Formula & Functional & Remark & Rate per path of hopping in the second easiest direction (25 °C) [s⁻¹] & Rate per path of hopping in the second easiest direction (100 °C) [s⁻¹] & Rate per path of hopping in the second easiest direction (250 °C) [s⁻¹] & Rate per path of hopping in the second easiest direction (400 °C) [s⁻¹] \\
\hline
isolated Al adatom on Ru(10$\bar{1}$0) & transition-state theory on r²SCAN+rVV10 with PBEsol's prefactor & this method missed its lab check on barriers; the slab's magnetism may be an artefact & 2.4e-07 & 0.0018 & 45 & 13000 \\
single Au adatom on clean GaAs(110) & transition-state theory on r²SCAN+rVV10 & this method missed its lab check on barriers & 1.3e-05 & 0.035 & 280 & 41000 \\
isolated Ta adatom on W(211) & transition-state theory on r²SCAN+rVV10 with PBEsol's prefactor & this method missed its lab check on barriers; the program warned about an electronic state; the slab's magnetism may be an artefact & 4.1e-43 & 4.2e-32 & 1.5e-19 & 1.4e-12 \\
individual silver atom adsorbed on the (110) surface of copper under an equibiaxial compressive strain of 1.5% & transition-state theory on RPBE with r²SCAN+rVV10's prefactor & not checked against measurements & 2.1 & 590 & 350000 & 1.2e+07 \\
a single P adatom on Mo(211) & transition-state theory on PBEsol with r²SCAN+rVV10's prefactor & the same calculation in r2SCAN+rVV10 missed its lab check on barriers & 2.6e-12 & 1.8e-07 & 0.062 & 72 \\
S single adatom on wurtzite-structure ZnO (10$\bar{1}$0), no adsorbates & transition-state theory on HSE06//r²SCAN+rVV10 with r²SCAN+rVV10's prefactor & the same calculation in r2SCAN+rVV10 missed its lab check on barriers; assumes that the spin changes freely along the path & 7.3e-21 & 3.3e-14 & 1.3e-06 & 0.020 \\
a single Mn adatom on Al(110) & transition-state theory on RPBE with r²SCAN+rVV10's prefactor & the same calculation in r2SCAN+rVV10 missed its lab check on barriers; the adatom is metastable, as it's lower once it enters or rearranges the surface & 7e-09 & 0.00011 & 6.6 & 2900 \\
single W adatom on clean AlN(10$\bar{1}$0) & transition-state theory on r²SCAN+rVV10 & this method missed its lab check on barriers; assumes that the spin changes freely along the path & 6.3e-22 & 5.5e-15 & 4.6e-07 & 0.011 \\